When gaseous ZrCl(NH2)3⁻ (doublet, anion of: triamidochlorozirconium) is calculated with ωB97X-D3(BJ) (remark: the ion is at best metastable), the vibrational zero-point energy is 1.981 eV.
When gaseous HfCp(NH2)3 (name: triamido(cyclopentadienyl)hafnium) is calculated with ωB97X-D3(BJ), the vibrational zero-point energy is 4.330 eV.
We ran ωB97X-D3(BJ) on gaseous TiCp(NMe2)3⁻ (doublet, anion of: (cyclopentadienyl)tris(dimethylamido)titanium) and found that its vibrational zero-point energy is 8.885 eV.
When gaseous RhCp(cod) (name: (1,5-cyclooctadiene)(cyclopentadienyl)rhodium) is calculated with ωB97X-D3(BJ), the vibrational zero-point energy is 7.351 eV.
When gaseous AgCp⁺ (doublet, cation of: (cyclopentadienyl)silver) is calculated with ωB97X-D3(BJ), the vibrational zero-point energy is 2.225 eV.
When gaseous ZrH3Cl (name: chlorotrihydridozirconium) is calculated with ωB97X-D3(BJ), the vibrational zero-point energy is 0.502 eV, the harmonic frequency of the softest vibrational mode is 348 cm-1 and the highest normal-mode frequency (harmonic) is 1776 cm-1.
We ran ωB97X-D3(BJ) on gaseous GeEt3Cl⁻ (doublet, anion of: chlorotriethylgermane) (remark: the ion is at best metastable) and found that its vibrational zero-point energy is 5.336 eV.
We ran ωB97X-D3(BJ) on gaseous HfHF2⁺ (singlet, cation of: difluorohydridohafnium) and found that its vibrational zero-point energy is 0.279 eV.